Simulation summary

| Crystal | Space group | Theory | Result |
|---|---|---|---|
| AcIrAsO | P4/nmm | r2SCAN | Ac 6d projected DOS at the Fermi level (states/eV per Ac atom) 0.17; Ac 5f projected DOS at the Fermi level (states/eV per Ac atom) 0.078; Ir 5d projected DOS at the Fermi level (states/eV per Ir atom) 0.40; As 4s projected DOS at the Fermi level (states/eV per As atom) 0.010; As 4p projected DOS at the Fermi level (states/eV per As atom) 0.34; O 2p projected DOS at the Fermi level (states/eV per O atom) 0.037 |
| Na$_{3}$Ni(AsO$_{4}$)(CO$_{3}$) | P2$_{1}$/m, #11 | r²SCAN+U | effective mass m$_{n}$* for electrons 11° away from the a axis 1.6 m₀; electron mass 11° off the ab-plane normal 3.5 m₀; electron m* (∥ b) 5.9 m₀ |